Simulation summary

Ba₂VO₄ (I4/mmm, No. 139) (+2% biaxial strain in the (100) plane) was studied in PBEsol (remark: without LO-TO splitting), where its maximum zone-center phonon frequency (no LO-TO splitting) equals 489 1/cm. Within PET-OMat-S (machine-learned potential), PbZn₃Se₂Te₂ (Cm, No. 8) (remark: without LO-TO splitting) is found to have a maximum zone-center phonon frequency (no LO-TO splitting) of 186 1/cm. BaLaAuTe₃ (P2₁/m, No. 11) was studied in PBEsol (remark: without LO-TO splitting), where its maximum zone-center phonon frequency (no LO-TO splitting) equals 150 1/cm. Within PBEsol, InAl3P2As2 (Amm2) (remark: without LO-TO splitting) is found to have a maximum zone-center phonon frequency (no LO-TO splitting) of 405 1/cm. Within SevenNet-0+D3(BJ) (machine-learned potential), ordered CdSe₀.₅Te₀.₅ (I4̄2d, No. 122) (at 1.5 GPa) (remark: without LO-TO splitting) is found to have a maximum zone-center phonon frequency (no LO-TO splitting) of 189 1/cm. BaPtH₄ (Immm, No. 71) was studied in PBEsol (remark: without LO-TO splitting), where its maximum zone-center phonon frequency (no LO-TO splitting) equals 2081 1/cm. PtCuGa₄ (P4/mmm, No. 123) was studied in PET-OMat-S (machine-learned potential) (remark: without LO-TO splitting), where its maximum zone-center phonon frequency (no LO-TO splitting) equals 196 1/cm. MgPt₂In (I4/mmm, No. 139) was studied in LDA (remark: without LO-TO splitting), where its maximum zone-center phonon frequency (no LO-TO splitting) equals 299 1/cm. Within HSE06, CuIn (P6₃/mmc, No. 194) (remark: without LO-TO splitting) is found to have a maximum zone-center phonon frequency (no LO-TO splitting) of 225 1/cm. Within PBEsol, ScRhPdCd (F4̄3m, No. 216) (remark: without LO-TO splitting) is found to have a maximum zone-center phonon frequency (no LO-TO splitting) of 214 1/cm. PtNiAl2 (I-4m2) was studied in PBEsol (remark: without LO-TO splitting), where its maximum zone-center phonon frequency (no LO-TO splitting) equals 374 1/cm. Ca₂SnGeSe₄ (P2/m, No. 10) was studied in SevenNet-l3i5 (machine-learned potential) (remark: without LO-TO splitting), where its maximum zone-center phonon frequency (no LO-TO splitting) equals 191 1/cm. Cu3Sn (P63/mmc) (+2.25% shear strain between [1-100] and [11-20]) was studied in r2SCAN (remark: without LO-TO splitting), where its maximum zone-center phonon frequency (no LO-TO splitting) equals 224 1/cm. KBrCl2 (R-3m) was studied in r2SCAN (remark: without LO-TO splitting), where its maximum zone-center phonon frequency (no LO-TO splitting) equals 272 1/cm. Within PBEsol, Sr2AgMg (P4/mmm) (remark: without LO-TO splitting) is found to have a maximum zone-center phonon frequency (no LO-TO splitting) of 162 1/cm. Within MACE-MPA-0 (machine-learned potential), BaBiAsO6 (P312) (remark: without LO-TO splitting) is found to have a maximum zone-center phonon frequency (no LO-TO splitting) of 598 1/cm. Within HSE06, KYS₂ (R3̄m, No. 166) (+1% biaxial strain in the (11-20) plane) (remark: without LO-TO splitting) is found to have a maximum zone-center phonon frequency (no LO-TO splitting) of 270 1/cm. Within PET-OMat-S (machine-learned potential), HfZrGeP (R3m) (remark: without LO-TO splitting) is found to have a maximum zone-center phonon frequency (no LO-TO splitting) of 356 1/cm. Within HSEsol, ZrMg₂Ga (I4/mmm, No. 139) (on the lattice of ZrIn2Ga) (remark: without LO-TO splitting) is found to have a maximum zone-center phonon frequency (no LO-TO splitting) of 296 1/cm. YNi3Cu2 (P6/mmm) was studied in r2SCAN (remark: without LO-TO splitting), where its maximum zone-center phonon frequency (no LO-TO splitting) equals 312 1/cm. Within r2SCAN, AlTaW4 (Cmmm) (remark: without LO-TO splitting) is found to have a maximum zone-center phonon frequency (no LO-TO splitting) of 310 1/cm. Within PBEsol, Cs₃KRb₂Au₃Br₃ (Cm, No. 8) (on the lattice of Cs3KRb2Au3Cl3) (remark: without LO-TO splitting) is found to have a maximum zone-center phonon frequency (no LO-TO splitting) of 117 1/cm. Within PBEsol, Sr2Bi2O7 (Imma) (+0.5% biaxial strain in the (010) plane) (remark: without LO-TO splitting) is found to have a maximum zone-center phonon frequency (no LO-TO splitting) of 650 1/cm. Within PBEsol, ScRuCoIn (F-43m) (remark: without LO-TO splitting) is found to have a maximum zone-center phonon frequency (no LO-TO splitting) of 226 1/cm.